r2SCAN+rVV10 gives tetragonal Y5AlTe4 (I4/m, no. 87) a mean Bader charge (Y) of 1.61 e, a mean Bader charge (Al) of -1.99 e and a mean Bader charge (Te) of -1.51 e.